Calculated properties

- cubic intermetallic LaYMgAl in F4̄3m, #216: DFT-r2SCAN shear modulus 33.8 GPa, E 82.4 GPa, Poisson's ratio 0.22, mass per unit volume 4.28 g cm⁻³, bulk modulus of elasticity 49.1 GPa, elastic anisotropy index Aᵁ 1.8
- triclinic C₇H₈CuIN₂O in P1̄, #2: r2SCAN+rVV10 shear modulus 5.9 GPa, E 15.4 GPa, Poisson's ratio 0.30, mass per unit volume 2.53 g cm⁻³, bulk modulus of elasticity 12.2 GPa, elastic anisotropy index Aᵁ 1.5
- hexagonal indium titanium nitride (InTi₄N₃) in P6₃/mmc, #194: DFT-r2SCAN shear modulus 144 GPa, E 349 GPa, Poisson's ratio 0.21, mass per unit volume 6.12 g cm⁻³, bulk modulus of elasticity 203 GPa, elastic anisotropy index Aᵁ 0.03
- tetragonal zirconium nickel silicide (ZrNi₂Si₃) in I4/mmm, #139: DFT-r2SCAN shear modulus 105 GPa, E 262 GPa, Poisson's ratio 0.25, mass per unit volume 5.81 g cm⁻³, bulk modulus of elasticity 172 GPa, elastic anisotropy index Aᵁ 0.13
- tetragonal strontium magnesium silicide (Sr₂Mg₅Si₃) in P4mm, #99: DFT-r2SCAN shear modulus 38.3 GPa, E 90.7 GPa, Poisson's ratio 0.18, mass per unit volume 2.63 g cm⁻³, bulk modulus of elasticity 47.9 GPa, elastic anisotropy index Aᵁ 0.03
- rhombohedral intermetallic LaIrCuZn in R3m, #160: DFT-r2SCAN shear modulus 30.5 GPa, E 82.4 GPa, Poisson's ratio 0.35, mass per unit volume 9.62 g cm⁻³, bulk modulus of elasticity 90.9 GPa, elastic anisotropy index Aᵁ 0.33
- monoclinic titanium tin oxide (TiSnO₄) in Cm, #8: DFT-r2SCAN shear modulus 99.2 GPa, E 255 GPa, Poisson's ratio 0.29, mass per unit volume 5.64 g cm⁻³, bulk modulus of elasticity 191 GPa, elastic anisotropy index Aᵁ 1.3
- tetragonal intermetallic Hf₃Ru₂Pd in P4/mmm, #123: DFT-r2SCAN shear modulus 69.1 GPa, E 185 GPa, Poisson's ratio 0.34, mass per unit volume 13.5 g cm⁻³, bulk modulus of elasticity 188 GPa, elastic anisotropy index Aᵁ 0.35
- monoclinic intermetallic MgNi₃Al₉ in C2/m, #12: DFT-r2SCAN shear modulus 66.5 GPa, E 168 GPa, Poisson's ratio 0.26, mass per unit volume 3.90 g cm⁻³, bulk modulus of elasticity 117 GPa, elastic anisotropy index Aᵁ 0.11
- HfIr6Si4 in P-6m2: DFT-r2SCAN shear modulus 105 GPa, E 280 GPa, Poisson's ratio 0.33, mass per unit volume 15.2 g cm⁻³, bulk modulus of elasticity 276 GPa, elastic anisotropy index Aᵁ 0.05
- tetragonal terbium iridium silicide (TbIr₂Si₂) in I4/mmm, #139: DFT-r2SCAN shear modulus 116 GPa, E 289 GPa, Poisson's ratio 0.25, mass per unit volume 12.1 g cm⁻³, bulk modulus of elasticity 188 GPa, elastic anisotropy index Aᵁ 0.15
- orthorhombic strontium calcium selenide (Sr₂CaSe₃) in Immm, #71: r2SCAN+rVV10 shear modulus 32.4 GPa, E 79.6 GPa, Poisson's ratio 0.23, mass per unit volume 4.33 g cm⁻³, bulk modulus of elasticity 48.7 GPa, elastic anisotropy index Aᵁ 0.57
- orthorhombic HfZr₂Rh₂CuAl₃ in Amm2, #38: DFT-r2SCAN shear modulus 71.2 GPa, E 185 GPa, Poisson's ratio 0.30, mass per unit volume 7.80 g cm⁻³, bulk modulus of elasticity 154 GPa, elastic anisotropy index Aᵁ 0.85
- EuZrS3 in Pnma: DFT-r2SCAN shear modulus 34.6 GPa, E 86.9 GPa, Poisson's ratio 0.26, mass per unit volume 5.09 g cm⁻³, bulk modulus of elasticity 57.9 GPa, elastic anisotropy index Aᵁ 0.82
- Hf2CoCu3Al2 in P3m1: DFT-r2SCAN shear modulus 82.0 GPa, E 207 GPa, Poisson's ratio 0.26, mass per unit volume 9.25 g cm⁻³, bulk modulus of elasticity 144 GPa, elastic anisotropy index Aᵁ 0.02
- monoclinic intermetallic Gd₃Pd₂ in P2₁/c, #14: DFT-r2SCAN shear modulus 18.4 GPa, E 51.0 GPa, Poisson's ratio 0.38, mass per unit volume 9.27 g cm⁻³, bulk modulus of elasticity 71.6 GPa, elastic anisotropy index Aᵁ 0.70
- Ti5Rh in P4/mmm: DFT-r2SCAN shear modulus 56.9 GPa, E 149 GPa, Poisson's ratio 0.31, mass per unit volume 5.77 g cm⁻³, bulk modulus of elasticity 128 GPa, elastic anisotropy index Aᵁ 0.83
- orthorhombic Ti₃CO₂ in Fddd, #70: DFT-r2SCAN shear modulus 133 GPa, E 334 GPa, Poisson's ratio 0.26, mass per unit volume 5.23 g cm⁻³, bulk modulus of elasticity 230 GPa, elastic anisotropy index Aᵁ 0.06
- Sc2Ni3Sn2 in R3m: DFT-r2SCAN shear modulus 58.6 GPa, E 151 GPa, Poisson's ratio 0.29, mass per unit volume 7.14 g cm⁻³, bulk modulus of elasticity 121 GPa, elastic anisotropy index Aᵁ 0.23
- Ti6Mn5Co in Immm: DFT-r2SCAN shear modulus 65.8 GPa, E 160 GPa, Poisson's ratio 0.22, mass per unit volume 6.38 g cm⁻³, bulk modulus of elasticity 94.3 GPa, elastic anisotropy index Aᵁ 0.21
- triclinic W₃TeO₁₂ in P1, #1: DFT-r2SCAN shear modulus 77.1 GPa, E 165 GPa, Poisson's ratio 0.07, mass per unit volume 7.16 g cm⁻³, bulk modulus of elasticity 55.2 GPa, elastic anisotropy index Aᵁ 1.1
- cubic intermetallic Rh₂AuSn in Fm3̄m, #225: DFT-r2SCAN shear modulus 51.6 GPa, E 142 GPa, Poisson's ratio 0.38, mass per unit volume 13.5 g cm⁻³, bulk modulus of elasticity 194 GPa, elastic anisotropy index Aᵁ 1.3
- orthorhombic calcium vanadium antimonide (CaV₃Sb₄) in Fmmm, #69: DFT-r2SCAN shear modulus 45.9 GPa, E 108 GPa, Poisson's ratio 0.18, mass per unit volume 6.55 g cm⁻³, bulk modulus of elasticity 55.8 GPa, elastic anisotropy index Aᵁ 0.04
- orthorhombic calcium nickel silicide (Ca₃Ni₄Si₄) in Immm, #71: DFT-r2SCAN shear modulus 48.6 GPa, E 125 GPa, Poisson's ratio 0.29, mass per unit volume 4.12 g cm⁻³, bulk modulus of elasticity 96.1 GPa, elastic anisotropy index Aᵁ 0.14